Simulation summary

Crystal, Space group, System, Method, Result
Li6TlIn3, P21/m, -, G₀W₀@r²SCAN, "G0W0 quasiparticle lifetime of electrons 2 eV above the Fermi level 7.5 fs; inelastic mean free path of electrons at 2 eV from one-shot GW 5.4 nm; inelastic mean free path of electrons at 5 eV from one-shot GW 1.3 nm; G0W0 quasiparticle lifetime of holes 2 eV below the Fermi level 4.7 fs; hole λ_inel (2 eV, G₀W₀) 2.4 nm"
BaOs4Sb12, Im-3, -, G₀W₀@r²SCAN, "G0W0 quasiparticle lifetime of electrons 2 eV above the Fermi level 15.6 fs; inelastic mean free path of electrons at 2 eV from one-shot GW 3.4 nm; inelastic mean free path of electrons at 5 eV from one-shot GW 1.9 nm; G0W0 quasiparticle lifetime of holes 2 eV below the Fermi level 3.7 fs; hole λ_inel (2 eV, G₀W₀) 1.1 nm"
PdZnIn, Pnma, start: r²SCAN, G₀W₀@r²SCAN, "G0W0 quasiparticle lifetime of electrons 2 eV above the Fermi level 16.0 fs; inelastic mean free path of electrons at 2 eV from one-shot GW 15.1 nm; G0W0 quasiparticle lifetime of holes 2 eV below the Fermi level 13.9 fs; hole λ_inel (2 eV, G₀W₀) 7.4 nm; inelastic mean free path of electrons at 5 eV from one-shot GW 3.3 nm"
ScRh2Sn2, P4/nmm, start: r²SCAN, G₀W₀@r²SCAN, "G0W0 quasiparticle lifetime of electrons 2 eV above the Fermi level 2.86 fs; inelastic mean free path of electrons at 2 eV from one-shot GW 0.4 nm; G0W0 quasiparticle lifetime of holes 2 eV below the Fermi level 5.5 fs; hole λ_inel (2 eV, G₀W₀) 0.9 nm; inelastic mean free path of electrons at 5 eV from one-shot GW 0.8 nm"
SrRh4Sb2, P42/mnm, -, G₀W₀@r²SCAN, "G0W0 quasiparticle lifetime of electrons 2 eV above the Fermi level 4.8 fs; inelastic mean free path of electrons at 2 eV from one-shot GW 2.3 nm; inelastic mean free path of electrons at 5 eV from one-shot GW 1.19 nm; G0W0 quasiparticle lifetime of holes 2 eV below the Fermi level 3.4 fs; hole λ_inel (2 eV, G₀W₀) 0.6 nm"
Pd4Cu5Al, P-1, -, G₀W₀@r²SCAN, "G0W0 quasiparticle lifetime of electrons 2 eV above the Fermi level 13.2 fs; inelastic mean free path of electrons at 2 eV from one-shot GW 13.3 nm; inelastic mean free path of electrons at 5 eV from one-shot GW 2.2 nm; G0W0 quasiparticle lifetime of holes 2 eV below the Fermi level 6.8 fs; hole λ_inel (2 eV, G₀W₀) 0.7 nm"
Ba2In2Sb3, C2/m, -, G₀W₀@r²SCAN, "G0W0 quasiparticle lifetime of electrons 2 eV above the Fermi level 8.7 fs; inelastic mean free path of electrons at 2 eV from one-shot GW 2.4 nm; inelastic mean free path of electrons at 5 eV from one-shot GW 0.8 nm; G0W0 quasiparticle lifetime of holes 2 eV below the Fermi level 6.1 fs; hole λ_inel (2 eV, G₀W₀) 1.4 nm"
KIrSi, P4/nmm, -, G₀W₀@r²SCAN, "G0W0 quasiparticle lifetime of electrons 2 eV above the Fermi level 8.2 fs; inelastic mean free path of electrons at 2 eV from one-shot GW 3.6 nm; inelastic mean free path of electrons at 5 eV from one-shot GW 0.6 nm; G0W0 quasiparticle lifetime of holes 2 eV below the Fermi level 7.8 fs; hole λ_inel (2 eV, G₀W₀) 2.44 nm"
Ag4Au4Sn, I4/mmm, -, G₀W₀@r²SCAN, "G0W0 quasiparticle lifetime of electrons 2 eV above the Fermi level 15.8 fs; inelastic mean free path of electrons at 2 eV from one-shot GW 18.5 nm; inelastic mean free path of electrons at 5 eV from one-shot GW 3.3 nm; G0W0 quasiparticle lifetime of holes 2 eV below the Fermi level 16.1 fs; hole λ_inel (2 eV, G₀W₀) 14.3 nm"
D8m pentavanadium trisilicide, -, -, G₀W₀@r²SCAN, "G0W0 quasiparticle lifetime of electrons 2 eV above the Fermi level 4.8 fs; inelastic mean free path of electrons at 2 eV from one-shot GW 0.8 nm; inelastic mean free path of electrons at 5 eV from one-shot GW 0.3 nm; G0W0 quasiparticle lifetime of holes 2 eV below the Fermi level 4.7 fs; hole λ_inel (2 eV, G₀W₀) 0.7 nm"
L12 NbRu3, Pm-3m, -, G₀W₀@r²SCAN, "G0W0 quasiparticle lifetime of electrons 2 eV above the Fermi level 9.4 fs; inelastic mean free path of electrons at 2 eV from one-shot GW 3.38 nm; inelastic mean free path of electrons at 5 eV from one-shot GW 1.4 nm; G0W0 quasiparticle lifetime of holes 2 eV below the Fermi level 4.0 fs; hole λ_inel (2 eV, G₀W₀) 1.8 nm"
NbReSi, P-62m, -, G₀W₀@r²SCAN, "G0W0 quasiparticle lifetime of electrons 2 eV above the Fermi level 5.6 fs; inelastic mean free path of electrons at 2 eV from one-shot GW 1.4 nm; inelastic mean free path of electrons at 5 eV from one-shot GW 0.7 nm; G0W0 quasiparticle lifetime of holes 2 eV below the Fermi level 12.5 fs; hole λ_inel (2 eV, G₀W₀) 2.8 nm"